Within r2SCAN meta-GGA, BiSc$_4$Se$_3$ in Pmmm is found to have a d$_{max}$ from Bi to its first coordination shell of 2.934 Å.